{"formula": "the reaction Ru(CH3CH)* → Ru* + CH3CH* on Ru(0001)", "xc": "RPBE//rev-vdW-DF2", "remark": "this method puts whole depositions too far uphill", "reaction energy relative to isolated adsorbed species, without coadsorbate interactions [eV]": -0.12}
{"formula": "the reaction MoH* + H* → Mo* + H2* on Mo(111)", "xc": "rev-vdW-DF2", "remark": "this method puts whole depositions too far uphill", "reaction energy relative to isolated adsorbed species, without coadsorbate interactions [eV]": 0.96}
{"formula": "the reaction cyclo[CH2CH2CH2CH2CH2CH2]* → cyclo[CH2CH2CH2CH2CH2CH]* + H* on Co(0001)", "xc": "r2SCAN+rVV10//rev-vdW-DF2", "remark": "not checked against measurements", "reaction energy relative to isolated adsorbed species, without coadsorbate interactions [eV]": 0.17}
{"formula": "surface reaction H2O(ads) + Cl(ads) → HCl(ads) + OH(ads) on W(110)", "xc": "RPBE//rev-vdW-DF2", "remark": "not checked against measurements", "reaction energy relative to isolated adsorbed species, without coadsorbate interactions [eV]": 1.10}
{"formula": "SiOCH model surface of methylated a-SiO2 (2.8 Si-CH3/nm², 1.4 OH/nm²)", "case": "reaction Ru(tmm)(CO)3 → Ru(tmm)(CO)2* + CO (Ru(tmm)(CO)3 = tricarbonyl(trimethylenemethane)ruthenium) at a full inhibitor layer of HCOOH (bound by HCOOH + OH* → CHO2* + H2O; 1.4 per nm²), less one molecule per cell,, A = 1.45 nm² per cell", "xc": "ωB97M-V//r2SCAN+rVV10", "remark": "not checked against measurements; one patch of a glass that a learned potential made; the slab may have a lower form", "energy change of reaction from isolated reactants to adsorbed products [eV]": 0.60, "reaction energy from the separated reactants to the separated products [eV]": 0.85}
{"formula": "transfer of CO from adsorbed Rh(CO) to the Rh(211) surface, leaving a Rh adatom", "xc": "RPBE//rev-vdW-DF2", "remark": "this method puts whole depositions too far uphill", "reaction energy relative to isolated adsorbed species, without coadsorbate interactions [eV]": -0.05}
{"formula": "clean Cu(111)", "case": "reaction SiMe3Cl → SiMe3* + Cl* (SiMe3Cl = chlorotrimethylsilane), A = 0.88 nm² per cell", "xc": "r2SCAN+rVV10", "remark": "not checked against measurements", "energy change of reaction from isolated reactants to adsorbed products [eV]": -1.01}